HSE06 run on diamond cubic Si, pair made of tellurium at a substitutional site and platinum at a substitutional site, net spin 1 μB at charge +1 and 0 μB at charge 0 (remark: the spin is unsure; such values missed their lab check) finished: relaxation energy (charge +1, from the geometry of charge 0) = 0.19 eV, Huang Rhys factor (charge +1, from the geometry of charge 0) = 13, effective phonon energy (charge +1, along the +1/0 configuration coordinate) = 14 meV, relaxation energy (charge 0, from the geometry of charge +1) = 0.16 eV, Huang Rhys factor (charge 0, from the geometry of charge +1) = 13, effective phonon energy (charge 0, along the +1/0 configuration coordinate) = 12 meV
r²SCAN run on α-GaN, pair made of a nitrogen vacancy defect and a zinc substitutional on gallium, net spin 0 μB at charge +2 and 1 μB at charge +1 (remark: one charge is never the lowest (negative U); such values missed their lab check) finished: relaxation energy (charge +2, from the geometry of charge +1) = 0.78 eV, Huang Rhys factor (charge +2, from the geometry of charge +1) = 35, effective phonon energy (charge +2, along the +2/+1 configuration coordinate) = 19 meV, relaxation energy (charge +1, from the geometry of charge +2) = 0.91 eV, Huang Rhys factor (charge +1, from the geometry of charge +2) = 38, effective phonon energy (charge +1, along the +2/+1 configuration coordinate) = 21 meV
HSE06 run on InGaZnO₄ [P2/m], pair made of a nitrogen substitutional on oxygen and a magnesium substitutional on zinc, with its cations ordered, on the O site with 2 Ga + 2 Zn neighbours at a mean 1.99 Å, net spin 2 μB at charge +3 and 1 μB at charge +2, in a metastable form at charge +3 (remark: one charge is never the lowest (negative U); the pair isn't bound at some charges; such values missed their lab check) finished: relaxation energy (charge +3, from the geometry of charge +2) = 1.35 eV, Huang Rhys factor (charge +3, from the geometry of charge +2) = 39, effective phonon energy (charge +3, along the +3/+2 configuration coordinate) = 31 meV, relaxation energy (charge +2, from the geometry of charge +3) = 1.53 eV, Huang Rhys factor (charge +2, from the geometry of charge +3) = 41, effective phonon energy (charge +2, along the +3/+2 configuration coordinate) = 34 meV
DD-r²SCAN run on 3C-SiC [F-43m], ruthenium substitutional on silicon, net spin 1 μB at charge +1 and 0 μB at charge 0 (remark: such values missed their lab check) finished: relaxation energy (charge +1, from the geometry of charge 0) = 0.23 eV, Huang Rhys factor (charge +1, from the geometry of charge 0) = 2.7, effective phonon energy (charge +1, along the +1/0 configuration coordinate) = 73 meV, relaxation energy (charge 0, from the geometry of charge +1) = 0.23 eV, Huang Rhys factor (charge 0, from the geometry of charge +1) = 2.7, effective phonon energy (charge 0, along the +1/0 configuration coordinate) = 75 meV
HSE06 run on alpha-quartz SiO₂ [P3₂21], pair made of lithium in an interstitial position and a nitrogen substitutional on oxygen, net spin 1 μB at charge +1 and 0 μB at charge 0 (remark: such values missed their lab check) finished: relaxation energy (charge +1, from the geometry of charge 0) = 1.32 eV, Huang Rhys factor (charge +1, from the geometry of charge 0) = 24, effective phonon energy (charge +1, along the +1/0 configuration coordinate) = 47 meV, relaxation energy (charge 0, from the geometry of charge +1) = 1.39 eV, Huang Rhys factor (charge 0, from the geometry of charge +1) = 23, effective phonon energy (charge 0, along the +1/0 configuration coordinate) = 52 meV
HSE06 run on zinc-blende GaP, iridium substitutional on gallium, net spin 0 μB at charge 0 and 1 μB at charge -1, in a metastable form at charge -1 (remark: the spin is unsure; such values missed their lab check) finished: relaxation energy (charge 0, from the geometry of charge -1) = 0.16 eV, Huang Rhys factor (charge 0, from the geometry of charge -1) = 7.9, effective phonon energy (charge 0, along the 0/-1 configuration coordinate) = 19 meV, relaxation energy (charge -1, from the geometry of charge 0) = 0.16 eV, Huang Rhys factor (charge -1, from the geometry of charge 0) = 7.6, effective phonon energy (charge -1, along the 0/-1 configuration coordinate) = 19 meV
DD-r²SCAN run on MgO [Fm-3m], vanadium (V, which isn't a vacancy) on Mg's site, net spin 0 μB at charge +3 and 1 μB at charge +2 (remark: such values missed their lab check) finished: relaxation energy (charge +3, from the geometry of charge +2) = 1.20 eV, Huang Rhys factor (charge +3, from the geometry of charge +2) = 15, effective phonon energy (charge +3, along the +3/+2 configuration coordinate) = 73 meV, relaxation energy (charge +2, from the geometry of charge +3) = 1.23 eV, Huang Rhys factor (charge +2, from the geometry of charge +3) = 16, effective phonon energy (charge +2, along the +3/+2 configuration coordinate) = 70 meV
HISS run on θ-Al₂O₃ [C2/m], oxygen vacancy defect, on the O site with 3 Al neighbours at a mean 1.83 Å, net spin 0 μB at charge +2 and 1 μB at charge +1 (remark: one charge is never the lowest (negative U); such values missed their lab check) finished: relaxation energy (charge +2, from the geometry of charge +1) = 2.61 eV, relaxation energy (charge +1, from the geometry of charge +2) = 2.37 eV
r²SCAN run on β-Si₃N₄, pair made of a carbon substitutional on silicon and a boron substitutional on silicon, net spin 0 μB at charge -1 and 1 μB at charge -2 (remark: the pair isn't bound at some charges; from an extrapolated curve; such values missed their lab check) finished: relaxation energy (charge -2, from the geometry of charge -1) = 2.23 eV, Huang Rhys factor (charge -2, from the geometry of charge -1) = 48
DD-r²SCAN run on zinc-blende GaAs [F-43m], pair made of an arsenic vacancy defect and a tellurium substitutional on arsenic, net spin 1 μB at charge +1 and 0 μB at charge 0 (remark: one charge is never the lowest (negative U); from an extrapolated curve; such values missed their lab check) finished: relaxation energy (charge +1, from the geometry of charge 0) = 0.45 eV
DD-r²SCAN run on monoclinic ZrO2 [P21/c], Pt on Zr's site, net spin 0 μB at charge -2 and 1 μB at charge -3 (remark: one charge is never the lowest (negative U); from an extrapolated curve; such values missed their lab check) finished: relaxation energy (charge -3, from the geometry of charge -2) = 1.29 eV, Huang Rhys factor (charge -3, from the geometry of charge -2) = 30
HSE06 run on baddeleyite-type HfO₂, pair made of a tungsten substitutional on hafnium and a silicon substitutional on hafnium, net spin 2 μB at charge 0 and 1 μB at charge -1, in a metastable form at charge -1 (remark: such values missed their lab check) finished: relaxation energy (charge 0, from the geometry of charge -1) = 1.08 eV, Huang Rhys factor (charge 0, from the geometry of charge -1) = 39, effective phonon energy (charge 0, along the 0/-1 configuration coordinate) = 22 meV, relaxation energy (charge -1, from the geometry of charge 0) = 0.82 eV, Huang Rhys factor (charge -1, from the geometry of charge 0) = 30, effective phonon energy (charge -1, along the 0/-1 configuration coordinate) = 20 meV